Calculated properties

| formula | symmetry | case | theory | density of states within about 0.4 eV of the Fermi level [states/eV per atom] |
|---|---|---|---|---|
| HfTiSi2 | Pmc21 | - | GGA-PBEsol | 0.370 |
| germanium | Ia-3 | - | r²SCAN | 0.148 |
| Zr3Ag | P4/mmm | Sc substituting for Zr (site 1 of 2), under -1% of biaxial strain in the (001) plane, 16.7% Sc | GGA-PBEsol | 1.302 |
| CSi7 | Amm2 | neutral C vacancy defect, 32-atom cell | GFN1-xTB (tight binding) | 0.325 |